[binary-encounter-Bethe (BEB) theory on G0W0 levels//ωB97X-D3(BJ)] gaseous CuCl(C2Me2), name: (2-butyne)chlorocopper (remark: not checked against measurements): total electron ionization cross section at 10 eV = 0.153 Å², total electron ionization cross section at 12 eV = 0.861 Å², total electron ionization cross section at 15 eV = 2.24 Å², total electron ionization cross section at 20 eV = 5.10 Å², total electron ionization cross section at 30 eV = 9.80 Å², total electron ionization cross section at 50 eV = 14.3 Å²
[TASK on r2SCAN geometries] Zn2SnO4 (P4122) doped to 3.1×10²¹ cm⁻³ with Al on the Zn sublattice (12.5% of sites), periodically repeated neutral dopants, site with 6 O neighbors, r2SCAN lattice constants of the pristine host, no SOC (remark: the same calculation in HSE06 missed its lab check): c-axis electron conductivity mass of the pristine host under equivalent rigid-band n-type doping = 0.599 m0, in-plane (⊥ c) electron optical mass for the rigid-band host at equal carrier concentration = 0.630 m0
[TASK on r2SCAN geometries] SiGe:Be (F-43m, N_Be = 7.3×10²⁰ cm⁻³, 3.12% of Si sites), ordered alloy supercell, periodic charge-neutral doping, pristine r2SCAN lattice constants, SOC not included (remark: not checked against measurements): hole–dopant coupling strength (RMS matrix element × cell volume, Δk = 0.57 Å⁻¹, 0.34 eV from the VBM) = 97 eV Å³
[DFT-PBEsol] Pca2₁ HfO2 with 12.5% Gd on cation sites, compensated by vacancies on 3.12% of O sites, epitaxially strained to the (111) plane of the polar phase at 0% biaxial strain, in its own lowest-energy orientation, single Hf28Gd4O62 SQS (remark: not checked against measurements): relative energy with respect to the ferroelectric Pca2_1 film = 0.0 meV per formula unit
[DFT-PBEsol] polar orthorhombic (Pca21) Hf0.25Zr0.75O2 with Gd on 6.25% of the cation sites and compensating vacancies on 1.56% of the O sites, stress-free, one quasi-random Zr23Hf7Gd2O63 cell, single domain, axis 1 the long one and 3 along the polarization as counted from fluorite (remark: not checked against measurements): d33 piezoelectric coefficient = -2.6 pm/V, d31 piezoelectric coefficient = -1.5 pm/V, d32 piezoelectric coefficient = -3.1 pm/V, d15 piezoelectric coefficient = -2.6 pm/V, d24 piezoelectric coefficient = 9.1 pm/V, film piezoelectric modulus d33,f under substrate clamping, along c = -4.11 pm/V
[DFT-HSE06] GaN, zinc–indium defect pair (Zn_Ga–In_Ga), total spin moment of 1 μB in the 0 charge state and 0 μB in the -1 charge state: offset ΔQ of the potential energy curve minima for charge states 0 and -1 = 1.33 amu^½ Å, max. atomic displacement, 0/-1 = 0.10 Å
[DFT-HSE06] HfSiO4 (I41/amd), P on Si's site next to a vacancy of Hf, charge 0, spin 1/2, about C1 symmetry, nucleus: O with 1 Si at 1.63 Å and 2 Hf at 2.10 to 2.33 Å, 2.76 Å from the atom with the most spin (remark: this charge is never the stable one): ¹⁷O HFC principal value Aii (lowest in magnitude) = -0.65 MHz, principal component of A(¹⁷O) with the second-largest magnitude = -0.78 MHz, ¹⁷O HFC principal value Aii (greatest in magnitude) = -17.3 MHz, core correction A1c to the ¹⁷O Fermi-contact hyperfine coupling = 4.31 MHz
[DFT-r2SCAN] amorphous InGaZnO4, In atom (bonded to 5 O; to 6 O without the defect; 2.53 Å from the defect) at an O vacancy holding one H (charge -1; as H on metal; the missing O was bonded to 3 In and 1 Zn; nearest metals In at 1.7 Å, Zn at 1.7 Å, In at 2.1 Å, In at 2.5 Å and Ga at 3.6 Å) (remark: such values missed their lab check, which had only other elements; a learned potential made the glass; it may ionize in a larger cell; metals trap two of the electrons, and in HSE06 such forms are almost never as stable as charge +1): QCC C_Q for In-115 = 147 MHz, EFG asymmetry parameter η = 0.87
[r2SCAN on r2SCAN+rVV10 geometries] Ru(0001) with 1 ML of H in fcc sites, C atom (in a molecule with no bond to the surface; bonded to 3 H and O; 3.7 Å above the adsorbate-free surface's top heavy atom; one of 3 alike) of intact adsorbed Hf(OMe)4, adsorbate coverage of 0.99 per nm² (remark: the hole is probably overscreened in this small cell): q_Bader(C) with the core hole (hole charge included) = -0.53 e, Bader electrons gained by the adsorbate upon core-hole creation (overestimates the charge transfer) = 0.23
[LDA on PBEsol geometries] Ir (Fm-3m), randomly distributed Ti_Ir substitutional defects, defect-to-lattice-site ratio 5.8:100: Fermi-level DOS per atom = 0.86 states/(eV atom)
[HSE06 + transition-state theory with a kT/h prefactor] an In dangling bond (backed by two P and one O) near the interface of Al2O3 on In-terminated InP(001), 0.4 Å into the InP from interface 2, the lower cation-terminated (001) face of InP against Al2O3, total charge 0, reaction: In-H + H2O → In-OH + H2 (remark: one path at one site in one model; an end point may not be fully relaxed; not checked against measurements): log10 of the forward rate constant (s⁻¹) from the ZPE-corrected barrier at 125 °C = 3.2, log10 of the forward rate constant (s⁻¹) from the ZPE-corrected barrier at 400 °C = 7.4, base-10 logarithm of the reverse rate constant (s⁻¹) including zero-point energy at 125 °C = -2.3, base-10 logarithm of the reverse rate constant (s⁻¹) including zero-point energy at 400 °C = 4.1
[DFT-HSE06] beta-Si3N4 (P63/m), Tc on Si's site, charge +2, spin 1/2, about Cs symmetry, nucleus: Si with 4 N at 1.71 to 1.78 Å, 3.05 Å from the atom with the most spin (remark: the isotropic part lacks core polarization): ²⁹Si HFC Axx (principal value of smallest magnitude) = -24.1 MHz, ²⁹Si principal hyperfine coupling constant (intermediate in magnitude) = -24.4 MHz, largest-magnitude principal value of the ²⁹Si hyperfine tensor = -31.9 MHz
[HSE06 on r2SCAN+rVV10 geometries] C-doped tetragonal (P42/nmc) Hf0.5Zr0.5O2 with C on 1.56% of anion sites and charge-compensating O vacancies on 1.56% of O sites, no applied stress, one SQS realization with cell contents Hf16Zr16CO62 (remark: the same calculation in r2SCAN+rVV10 missed its lab check): energy above the polar orthorhombic phase (Pca2_1) = 27.9 meV per formula unit
[harmonic transition-state theory on rev-vdW-DF2] Cl transfer to the surface (Ta(CH3)3Cl2* → Ta(CH3)3Cl* + Cl*) on the Al-terminated Al3Ta(110) slab with a preadsorbed Ta layer of 17.9 atoms nm⁻², slab cell with a surface area of 1.4 nm² (remark: this method missed its lab check on clean surfaces' barriers; it may split as it lands; may be too fast, as any rise to the separated fragments isn't counted): 200 °C forward rate constant, log10(k/s⁻¹) = 9.8, 300 °C forward rate constant, log10(k/s⁻¹) = 10.3, 400 °C forward rate constant, log10(k/s⁻¹) = 10.6
[HSE06-D3(BJ)//r2SCAN+rVV10] α-quartz SiO2(10-10) with 7.6 vicinal silanols per nm², reaction O-H* + SiMe3(NMe2) → O-SiMe3* + HNMe2 (first ligand exchange), in-plane supercell area 1.31 nm² (remark: r2SCAN+rVV10 missed its lab check on barriers; a barrierless path may exist; a higher saddle may lie on the way; a lower path may exist; other bonds change too; the saddle covers only a later part of the step; the saddle covers only part of the step): reverse barrier from the adsorbed products = 1.81 eV
[ωB97M-V/SMD//B3LYP-D4] aqueous cleavage of the Si-O bond of Si(C(CH3)3)(CH3)2-OSiH3 (a cluster model of a silylated oxide or low-k film) by water (helped by H3PO4), 3 extra explicit H2O, [etchant] = 1 M, direct route, no adduct (remark: this method missed its lab check): activation free energy at 25 °C (largest rise from the reactants or any earlier minimum) = 119.2 kJ/mol, decadic logarithm of the Eyring–Polanyi rate per bond in s⁻¹ at 25 °C with etchant at 1 mol dm⁻³ = -8.1, log10 of the dilute-limit bimolecular TST rate constant per bond in M⁻¹ s⁻¹ at 25 °C = -8.1
[r2SCAN+rVV10] bare CoO(100), top Co atom (originally bonded to 5 O) carrying 2 Cl (the surface has 2 H on its O atoms), 1.42 nm² cell: QTAIM charge of the Co atom = 1.17 e, total net charge on the ligands (Bader) = -1.31 e, outward relaxation of the Co atom = 1.15 Å, shortest surface bond of the Co atom = 1.99 Å, residual coordination number of the Co atom to the surface = 2
[rev-vdW-DF2] the reaction Ti(CH3CH(CH2)O)(CH3CH(CH3)O)3* → Ti(CH3CH(CH3)O)3* + CH3CH(CH2)O* on Si/Ti-terminated C54-TiSi2(131) (axes a < b < c) (remark: the saddle has no imaginary mode on a rigid slab): breaking Ti-O bond distance at the TS = 2.07 Å, net adsorbate charge at the transition state from Bader analysis = -1.32 e, ZPE(TS) − ZPE(reactant state) = -0.01 eV
[HSE06 on r2SCAN geometries] non-crystalline Ga-Zn oxide of metal composition Ga:Zn = 1:2, Zn atom (bonded to 4 O at 1.86 to 2.15 Å), defect-free, melt-quenched sample 5 (remark: such values missed their lab check; a learned potential made the glass): ⁶⁷Zn NQCC (C_Q) = -38.1 MHz
[LAK on r2SCAN geometries] non-crystalline In-Ga oxide of metal composition In:Ga = 1:1, Ga atom (bonded to 5 O; 3.58 Å from the defect) at an O vacancy (charge +2; the missing O was bonded to 1 In and 3 Ga; nearest metals Ga at 2.2 Å, Ga at 2.3 Å, Ga at 2.3 Å, In at 2.7 Å and Ga at 3.0 Å) (remark: such values missed their lab check; a learned potential made the glass): ⁷¹Ga QCC (C_Q) = -13.7 MHz
[RPBE//rev-vdW-DF2] reaction of Ni(CH2CHCH2)* with H* forming Ni* and CH3CHCH2* on Ni(111) (remark: the saddle is only one stage's, and another may be higher; DFT didn't follow the whole path): activation energy relative to the separately adsorbed reactants = 1.15 eV
[HSE06 on r2SCAN geometries] non-crystalline Ga-Zn oxide of metal composition Ga:Zn = 5:1, O atom (bonded to 3 Ga at 1.81 to 1.96 Å), defect-free, melt-quenched sample 6 (remark: such values missed their lab check; a learned potential made the glass): C_Q (e²qQ/h) of ¹⁷O = 4.58 MHz
[DFT-HSE06] Si DB (N_3 back-bonds) with added Br, Si3N4 on polar GaN, near-interface, 1.0 Å from the N-face GaN (000-1) interface (interface 2) into the amorphous Si3N4 (remark: one site in one model; the glass itself may hold the carrier; a lower structure may be missing; the passivant doesn't stay bonded at the defect; the defect moves or rebonds away from this site; a nearby site is lower; a lower state of another sort isn't counted; its rebonding leaves an atom further out short of a bond; this method missed its lab check): thermodynamic charge transition level ε(+2/+1) referenced to the GaN valence band maximum = 0.95 eV
[RPBE//r2SCAN+rVV10] clean (100) surface of MgO, reaction MgCl2(PEt3)2* + 2 H* (on O) → Mg vacancy holding 2 H + MgCl2(PEt3)2(g) at a top Mg atom (originally bonded to 5 O), 1.41 nm² slab cell (remark: not checked against measurements; a state may be metastable; crowded by its periodic images): desorption energy of the etching product = -0.16 eV